DFT-PBE gives La3Pt2 (#127) a magnetization M of 0.00 Bohr magnetons per atom.

HSE06+D3 gives Hg3Te2Br2 (I213) a magnetization M of 0.00 Bohr magnetons per atom.

DFT (r2SCAN) gives Au2Ca2In (#127) a magnetization M of 0.00 Bohr magnetons per atom.

r²SCAN+rVV10 gives Zr3ON2S2 (R-3m) a magnetization M of 0.00 Bohr magnetons per atom.

r²SCAN+rVV10 predicts that RbTiO2F (P4/mmm) has a magnetization M of 0.00 Bohr magnetons per atom.

DFT-PBE predicts that aluminium arsenate (AlAsO4) (#152) has a magnetization M of 0.00 Bohr magnetons per atom.

DFT (r2SCAN) predicts that Mo3S3Tl (#176) has a magnetization M of 0.00 Bohr magnetons per atom.

rev-vdW-DF2 predicts that Ga2LiRu (#225) has a magnetization M of 0.00 Bohr magnetons per atom.

DFT (r2SCAN) predicts that CaPt (#63) has a magnetization M of 0.00 Bohr magnetons per atom.

DFT-PBE gives KPd2O3 (R-3m) a magnetization M of 0.00 Bohr magnetons per atom.

DFT (r2SCAN) predicts that Bi3Lu2Y (#193) has a magnetization M of 0.00 Bohr magnetons per atom.

r²SCAN+rVV10 predicts that KBiTi2O6 (Amm2) has a magnetization M of 0.00 Bohr magnetons per atom.

DFT (r2SCAN) predicts that Li12O7 (#47) has a magnetization M of 0.00 Bohr magnetons per atom.

DFT-PBE gives Bi2ScU (#166) a magnetization M of 0.00 Bohr magnetons per atom.

DFT (r2SCAN) predicts that KNaCdTe2 (P3m1) has a magnetization M of 0.00 Bohr magnetons per atom.

DFT (r2SCAN) predicts that caesium hydroxide (CsOH) (#36) has a magnetization M of 0.00 Bohr magnetons per atom.

DFT-PBE predicts that B4LaNi4 (#86) has a magnetization M of 0.00 Bohr magnetons per atom.

DFT (r2SCAN) gives CaLaNi10 (#191) a magnetization M of 0.37 Bohr magnetons per atom.

DFT (r2SCAN) gives KNaTe (#194) a magnetization M of 0.00 Bohr magnetons per atom.

DFT-PBE gives Cs2CaMgF6 (Fm-3m) a magnetization M of 0.00 Bohr magnetons per atom.

DFT (r2SCAN) predicts that AsCsSr (#129) has a magnetization M of 0.00 Bohr magnetons per atom.

DFT (r2SCAN) gives Gd2P2Pd (#194) (remark: the magnetic order is undecided) a magnetization M of 2.84 Bohr magnetons per atom.

r²SCAN+U predicts that CoO2Rb (#4) has a magnetization M of 0.00 Bohr magnetons per atom.

hybrid DFT (HSE06) gives Cs2F6Te (#159) a magnetization M of 0.00 Bohr magnetons per atom.

DFT (r2SCAN) predicts that KPt2ScO6 (Cmcm) has a magnetization M of 0.00 Bohr magnetons per atom.

r²SCAN+U predicts that Co2CuO3 (#166) has a magnetization M of 0.83 Bohr magnetons per atom.

DFT-PBE gives Cu2Nb3S6 (Cm) a magnetization M of 0.00 Bohr magnetons per atom.

r²SCAN+U gives Cs3Fe5O12 (#6) a magnetization M of 0.00 Bohr magnetons per atom.

DFT (r2SCAN) gives BaIn2Te4 (Cccm) a magnetization M of 0.00 Bohr magnetons per atom.

r²SCANh gives barium hydride nitride (Ba2NH) (#166) a magnetization M of 0.00 Bohr magnetons per atom.

DFT-PBE gives As2CoFeHf2 (#115) a magnetization M of 0.16 Bohr magnetons per atom.

r²SCAN+rVV10 gives CuF4Fe2O2 (#136) a magnetization M of 0.00 Bohr magnetons per atom.